Calculated properties

| formula | space group | theory | result |
|---|---|---|---|
| Mg2Pd2Si | C2/c | DFT-r2SCAN | quadrupole coupling size (Pd) 183 MHz; highest NQR line (Pd) 53.1 MHz; field gradient Vzz (Si) -3.22 ×10²¹ V/m²; field gradient's asymmetry (Si) 0.33 |
| NiSc7I12 | R-3 | r2SCAN+rVV10 | field gradient Vzz (Ni) -0.75 ×10²¹ V/m²; field gradient's asymmetry (Ni) 0.05; quadrupole coupling size (Ni) 2.93 MHz; highest NQR line (Ni) 1.46 MHz |